Simulation summary

With RPBE, we obtain for TiO2 (I41/amd) (anatase structure, in shear on (010) along [100], other stresses relaxed) (remark: past the first instability in r2SCAN) a Cauchy shear stress τ under 36.8% shear deformation of 16.8 GPa.